DFT results

Zr at the La position in orthorhombic La4SiO8 [Pnma] (Wyckoff 4c, x = 0.01, y = 0.25, z = 0.01) was studied in r2SCAN with HSE06 band edges, where its ZPL energy for hole capture by the 0 charge state equals 4.68 eV, its reorganization energy for hole capture by the q = 0 defect equals 0.95 eV, its mean energy of the phonons coupled to hole capture by a centre of charge 0 equals 53 meV, its lower bound on the electron–phonon coupling strength (Huang–Rhys S) for hole capture at defect charge 0 equals 17.9, its classical barrier for nonradiative hole capture in charge state 0 equals 3.64 eV and its emission peak energy for radiative hole capture in charge state 0 equals 3.72 eV.

The (121) facet of orthorhombic Mg-Zn-Ga compound MgZn3Ga2 [Immm] (top layer Zn, then Zn and 2 Ga) was studied in r²SCAN, where its isotropic part of the surface stress tensor (positive for tension) equals 1.5 N/m.

Within r²SCAN, the (101) surface of Y2Bi2O7 [P21] (ending in 3 O over Bi, BiO2, BiO, YO2, BiO, Y, YO2 and YO3) is found to have a surface energy per unit area of 0.68 J/m².

Within r2SCAN+rVV10, the (0001) facet of rhombohedral strontium bismuth oxide SrBi2O4 [R-3m] (top layer BiO, then O) is found to have a surface energy per unit area of 0.15 J/m².

The dilute limit of Si doping in CaBe2Ge2-type SrPd2Sb2 was studied in r²SCAN (remark: it replaces Sb), where its ΔH_sol at saturation equals 0.46 eV and its volume change equals -11.0 Å³ per solute atom.

Within r²SCAN, monoclinic Sc4SeS5 [C2/m] is found to have an energy above the hull (EAH) of 95 meV atom⁻¹, an E_coh of 5.41 eV atom⁻¹ and a ρ of 3.14 g/cm^3.

Within r2SCAN with HSE06 band edges, F at the O position in wakefieldite (YVO4) (in the growth limit that most favours this defect) (remark: further charges may be stable) is found to have a midgap formation energy of -0.08 eV.

Within r2SCAN+U, the (10-1) surface of CrSb(PO4)2 [P21/m] (ending in O over 2 O) is found to have an on-site magnetic moment μ of the outermost Cr atoms of 2.34 Bohr magnetons.

Within r2SCAN+rVV10, the (10-1) facet of monoclinic Sb2AsS2 [C2/m] (top layer S, then Sb) is found to have a calculated energy gap at the surface of 0.00 eV.

O-vacancy-assisted migration of O-site C in θ-Al2O3 (q=0) was studied in RPA+ on HSE06's orbitals (remark: r2SCAN's barrier changed by +0.39 eV from the smaller supercell to the larger, so it may not be converged in the cell's size; r2SCAN's value in the smaller cell, where this and the later corrections are taken, differs from the larger cell's by 0.39 eV; this method missed its lab check), where its barrier height for migration in the [0 1 0] direction equals 3.52 eV.

Within r²SCAN, a dilute Ca solute in CsCl-type RuSi [Pm-3m] (remark: it replaces Si) is found to have a ΔH_sol at saturation of 1.25 eV and a volume change of 7.9 Å³ per solute atom.

The (210) facet of monoclinic Ge7Si9 [Pm] (top layer Ge7Si9, then Ge7Si9) was studied in r²SCAN, where its electron work function equals 4.71 eV.

Within HSE, the complex formed by Mn at the Ga position and P at the N position in wurtzite GaN [P63mc] is found to have an ε(2+/+) − Ev of 0.43 eV, an Ec − ε(2+/+) of 2.77 eV, an ε(+/0) − Ev of 1.07 eV, an Ec − ε(+/0) of 2.12 eV, an ε(0/-) − Ev of 2.32 eV and an Ec − ε(0/-) of 0.88 eV.

Within r²SCAN, the (101) facet of tetragonal thorium chromium germanide ThCr2Ge2 [I4/mmm] (top layer a half layer of Th, then Cr) is found to have an outward displacement of the outermost Th atoms relative to the slab centre of -0.34 Å.

Within r2SCAN+rVV10 with HSE06 band edges, La vacancy in CaLaAgTe3 [P21/m] (in the growth that favours it most) (remark: further charges may be stable) is found to have a midgap formation energy of 2.05 eV.

A Rb self-interstitial in orthorhombic rubidium magnesium hydride Rb4Mg3H10 [Cmce] was studied in r2SCAN with HSE06 band edges (remark: further charges may be stable), where its unpaired-spin count for q = +1 equals 0.00 and its unpaired-spin count for q = 0 equals 1.